In4AlBi4Sb (P1) | DFT (LDA) (remark: doubtful: it includes the strain energy of another functional's geometry) | ΔH_mix relative to In4AlSb5 (I-4) and In4AlBi5 (I-4): 1.350 meV atom⁻¹